First-principles data

Crystal, Space group, Case, Theory, Remark, Result
monoclinic hafnium oxide, -, "complex formed by nitrogen at an interstitial site and nitrogen at an interstitial site, charge +1, spin 1/2, about C1 symmetry, nucleus: O with 1 N at 1.38 Å and 3 Hf at 2.12 to 2.52 Å, 1.38 Å from the atom with the most spin", HSE06, this charge is never the stable one, integrated p spin density inside the atomic PAW sphere 0.088 electrons
HCl-induced Ge–O bond rupture in the germanium model cluster Ge(GeH3)3–OH in aqueous media, -, "3 further explicit waters, etchant at 1 mol/L, its parts already together, direct path with no adduct", ωB97M-V/C-PCM//B3LYP-D4, this method missed its lab check, largest free energy barrier at 25 °C measured from the reactants or any preceding on- or off-pathway minimum 47.3 kJ mol⁻¹; per-bond log10 TST rate (rate in s⁻¹) for 1 M preassociated etchant at T = 25 °C 4.5
splitting of a free ClO3F molecule into neutral ClO3 and F fragments, -, -, ωB97M-V//ωB97X-D3(BJ), not checked against measurements, dissociation energy at 0 K 2.74 eV
gaseous NbBr3, -, 10 Pa in 100 Pa of N2, unimolecular rate theory on PBE0-D3(BJ), the same calculation in ωB97M-V missed its lab check on main-group rates, "upper bound on the total one-step unimolecular decomposition rate constant, as log10(k/s⁻¹), at 100 °C -35.1; upper bound on the total one-step unimolecular decomposition rate constant, as log10(k/s⁻¹), at 200 °C -25.0; upper bound on the total one-step unimolecular decomposition rate constant, as log10(k/s⁻¹), at 300 °C -18.6; upper bound on the total one-step unimolecular decomposition rate constant, as log10(k/s⁻¹), at 400 °C -14.1"
SnO2 (P42/mnm) doped on the Sn site at an atomic ratio Mo/(Mo+Sn) of 6.25% (1.7×10²¹ cm⁻³), -, "periodic array of neutral dopants, at the undoped r2SCAN lattice, no spin-orbit coupling", r2SCAN, "not checked against measurements; dopant states pin the Fermi level, so the carrier count is an estimate", mean energy of the minority-spin Mo d level in the conduction band (above the valence band edge) 3.96 eV; bottom of the minority-spin Mo d level in the conduction band (above the valence band edge) 3.53 eV; top of the minority-spin Mo d level in the conduction band (above the valence band edge) 4.74 eV; filling fraction of the minority-spin Mo d level resonant with the conduction band 0.0 %; share on Mo of the minority-spin Mo d level in the conduction band 68 %
ordered Hf0.5Zr0.5O2, Pc, "substitutional yttrium impurity at the hafnium site, net spin 2 μB at charge +1 and 1 μB at charge 0, in a metastable form at charge 0", HSE06, the same atoms are lower as another defect, "configuration-coordinate difference ΔQ between the q = +1 and q = 0 equilibrium geometries 3.12 amu^½ Å; largest atom displacement on changing charge state, +1/0 0.19 angstrom"
bare W(110), -, "tetrakis(dimethylamido)hafnium adsorbed on a full inhibitor layer of butanethiol (bound by BuSH → C4H9* + S* + ½ H2; 2.7 per nm²), 1.48 nm² cell", r2SCAN+rVV10, not checked against measurements, E_ads of the molecule (negative = bound) -0.90 eV
hydroxylated anatase TiO2(001) (4.7 terminal OH per nm²) with adsorbed Co(CO)3(NO), -, "coverage 0.78 per nm², intact", HSE06-D3//r2SCAN+rVV10, not checked against measurements; the real surface's reconstruction is left out, "E_slab+ads − E_slab − E_ads,free -0.67 eV"
AlH2(iPr-amd) adsorbed on Co(0001), -, "iPr-amd: N,N'-diisopropylacetamidinate", r2SCAN+rVV10//rev-vdW-DF2, the same calculation in rev-vdW-DF2 missed its lab check on binding energies, harmonic Gibbs free energy of adsorption at 10 Pa and 200 °C -0.83 eV; harmonic Gibbs free energy of adsorption at 10 Pa and 300 °C -0.51 eV; harmonic Gibbs free energy of adsorption at 10 Pa and 400 °C -0.19 eV
aqueous cleavage of the Sn-O bond of Sn(OH)3-OSn(OH)2CH3 (a cluster model of a tin-oxo resist) by F⁻, -, "3 further explicit waters, etchant at 1 mol/L, a path on which the metal first binds the new group", ωB97M-V/C-PCM//B3LYP-D4, "this method missed its lab check; includes the metal's uptake of water; the metal may hold too few waters; forms with a further bridge, which can be much lower, were left out", "Gibbs free energy of association of the separated reactants into the reactant complex at 25 °C -34.3 kJ mol⁻¹; free energy of TS1 (Sn–F formation with H transfer) relative to the isolated reactants at 25 °C -29.9 kJ mol⁻¹; intermediate free energy referenced to the free reactants (bond not yet broken, entering group other than water bonded to the metal, 25 °C) -89.1 kJ mol⁻¹; Gibbs free energy change ΔG on going from the separated reactants to the second TS (Sn–O scission) at 25 °C -36.3 kJ mol⁻¹; ΔG_PC relative to isolated reactants (T = 25 °C) -44.1 kJ mol⁻¹"
transition state in the aqueous cleavage of the Ge-Ge bond of GeH2(GeH3)-GeH3 (a cluster model of germanium) by HF, -, "3 further explicit waters, etchant at 1 mol/L, direct path with no adduct; at this point: Ge-F forms, Ge-Ge breaks and 4 H transfers", ωB97M-V/SMD//B3LYP-D4, -, Wiberg bond index (WBI) for the Ge-Ge bond to the departing group 0.11; IAO net charge q(Ge) of the central atom 0.68 e; IAO partial charge of the leaving germanium atom -0.21 e; bond order (Wiberg) of the nascent Ge–F bond 0.52
low-density a-InGaZnO4 (ρ = 5.53 g/cm³), -, "O atom (bonded to 3 In at 2.06 to 2.10 Å), defect-free, quenched sample 4", LAK on r2SCAN geometries, such values missed their lab check; a learned potential made the glass, ¹⁷O NMR quadrupolar coupling parameter C_Q 3.49 MHz